crystal; space group; system; functional; remark; DOS within ~0.2 eV of EF [states/eV per atom]
SrPd2Bi(100) surface; Pna21, #33; 11.6 Å thick film; MS1; -; 0.302
SrAg5In; -; film, in (100) orientation,, around 7 angstroms thick, outermost silver swapped out for mercury; HSEsol+SOC; doubtful; 0.247
RhPt8Pd2(100) surface; C2/m, #12; 20.3 Å thick film; MVS; -; 1.614
Zr3Te; -; film, in (110) orientation,, ~10 Å thick; DFT-r2SCAN; -; 1.002
ZrIrCoZn(110) surface; F-43m, #216; 10.8 Å thick film; HISS+SOC; -; 0.296
Ta4NbC5; I4/m, #87; -; r2SCAN+SOC; -; 0.310
Ta5W4Pt(110) surface; P4/mmm, #123; 4.6 Å thick film; DFT-HSE06; -; 0.863
Sc2IrO6(001) surface; P42/mnm, #136; 9.3 Å thick film; DFT-r2SCAN; -; 0.776
Mg3Ir2PdIn3; -; film, in (10-10) orientation,, ≈13-Å-thick layer with the outermost In substituted by Al, indices in the ordered crystal's lattice basis; DFT (LDA); -; 0.413
TaPtTe5; Cmcm, #63; 2D form, 1-layer; DFT (LDA); -; 0.281
TiCo(100) surface; Pnma, #62; 10.4 Å thick film; DFT-PBEsol; -; 0.841
Sc4PdNi3; R-3m, #166; -; DFT (LDA); -; 0.693